Calculations on vanadium disulfide (VS2) (space group #205) with MACE-MPA-0 (machine-learned potential) yield a lowest optical-branch frequency at the BZ center (negative for an imaginary mode) of 117.2 cm⁻¹. With rVV10, we obtain for Au2Br3Cl (space group #6) a lowest optical-branch frequency at the BZ center (negative for an imaginary mode) of 19.45 cm⁻¹. With GGA-PBEsol, we obtain for Cu2MnTiS2Se2 (space group Fmm2) (remark: not the ground state) a lowest optical-branch frequency at the BZ center (negative for an imaginary mode) of 43.88 cm⁻¹. With optPBE-vdW, we obtain for In4P3Sb (space group #160) a lowest optical-branch frequency at the BZ center (negative for an imaginary mode) of 30.46 cm⁻¹.